Crystal & Space group & Case & Method & Outer atoms move out from slab middle (Pb) [Å] \\
\hline
PbVO3Cl (100) surface & No. 62 & Pb-terminated, with O beneath & r2SCAN+rVV10 & -0.18 \\